A germanium-for-zirconium substitution next to a silicon-for-zirconium substitution in monoclinic zirconium(IV) oxide in P21/c (in its lowest form at each charge) was studied in HSE06 hybrid DFT (remark: the supercell may bias an open shell's anisotropy; it may have changed its form; not checked against measurements), where its change in formation energy at -2% biaxial strain in the (001) plane (charge +1, Fermi level at the valence band top) equals -939 meV.
Within ωB97M-V/SMD//B3LYP-D4, the initial TS of Si–Ge bond oxidation in Si(OH)2F–GeH3 (SiGe cluster model) by H2O2 in aqueous solution (3 further explicit waters, etchant at 1 mol/L, multistep oxidation; at this point: Si-O forms and H transfer) is found to have a Si-Ge Wiberg bond order (bond to the leaving group) of 0.86, an intrinsic atomic orbital charge on the central Si of 1.58 e, an intrinsic atomic orbital charge on the leaving Ge of 0.12 e and a Si-O Wiberg bond order (forming bond) of 0.35.
A Zn atom (neighbours O at 1.92, 1.92 and 2.06 Å; H at 1.72 Å; nearest metal In at 2.80 Å; 1.72 Å from the defect) at an O vacancy with one H 2.2 Å away (charge -1; as H on metal; the missing O was bonded to 2 In and 1 Ga; the metals nearest to the vacant site are In at 1.4 Å, In at 1.9 Å, Ga at 2.9 Å, Zn at 3.0 Å and Ga at 3.1 Å) in low-density non-crystalline InGaZnO4 (mass density 5.53 g/cm³) was studied in LAK ΔSCF on r2SCAN geometries (remark: not checked against measurements; a learned potential made the glass; it may ionize in a larger cell; metals trap two of the electrons, and in HSE06 such forms are almost never as stable as charge +1; without the cell's charged background, about 0.2 eV higher per unit of positive charge), where its core-level Zn 2p binding-energy shift (relative to its element's mean in the defect-free film) equals -0.33 eV.
Within LAK with a full core hole on r2SCAN geometries, an O atom (neighbours Ga at 1.89 Å (which has 3 O), Ga at 1.89 Å (4 O), Zn at 1.95 Å (4 O); 3.06 Å from the defect) at an O vacancy (charge 0; the missing O was bonded to 3 Ga; nearest metals Ga at 1.3 Å, Ga at 1.8 Å, Ga at 2.9 Å, Zn at 3.4 Å and Ga at 3.5 Å) in amorphous Ga-Zn mixed oxide with a molar Ga-to-Zn ratio of 2:1 (1 eV broadening, energy scale calibrated to ZnO's measured peak) (remark: not checked against measurements; a learned potential made the glass; includes a lasting rearrangement of the glass) is found to have a peak cross-section of the O K-edge absorption (1st of 4 peaks) of 1.01 Mb, a peak cross-section of the O K-edge absorption (2nd of 4 peaks) of 1.12 Mb, a peak cross-section of the O K-edge absorption (3rd of 4 peaks) of 0.39 Mb and a peak cross-section of the O K-edge absorption (4th of 4 peaks) of 0.40 Mb.
A calcium-for-hafnium substitution next to an oxygen monovacancy in monoclinic hafnium(IV) oxide in P21/c (on the O site with 3 Hf neighbours at a mean 2.08 Å, net spin 1 μB at charge +1 and 0 μB at charge 0) was studied in r2SCAN meta-GGA (remark: one charge is never the lowest (negative U); one charge would lose its carrier to a band; the host also self-traps holes; from an extrapolated curve; such barriers missed their lab check, and real ones can be far lower), where its classical capture barrier from the configuration-coordinate curves (hole capture at charge 0) equals 0.21 eV and its Marcus capture barrier (hole capture at charge 0) equals 0.24 eV.
a Si vacancy near the interface of Al2O3 on 4H-SiC(0001) (4.0 Å into the 4H-SiC from interface 2, the C face, (000-1), of 4H-SiC against Al2O3, at a site bonded to 4 C, Fermi level at the VBM of 4H-SiC, against Si) was studied in HSE06 hybrid DFT (remark: one site in one model; involves a charge that breaks a bond of the interface's own; a broken-symmetry spin state; not checked against measurements), where its formation energy (charge -1) equals 8.90 eV.
Within r2SCAN meta-GGA, a vacancy of N next to interstitial H in β-Si3N4 in P63/m (on the N site with 3 Si neighbours at a mean 1.73 Å, net spin 0 μB at charge 0 and 1 μB at charge -1, in a metastable form at charge -1) (remark: one charge is never the lowest (negative U); from an extrapolated curve; such barriers missed their lab check, and real ones can be far lower) is found to have a classical capture barrier from the configuration-coordinate curves (electron capture at charge 0) of 0.00 eV.
Within HSE06 hybrid DFT, Sn substitution at W paired with a neighbouring H adatom, free-standing 2D 2H-WSe2 (remark: the same atoms are lower as another defect; not checked against measurements) is found to have a binding energy (positive if they attract) (between neutral defects) of 1.74 eV.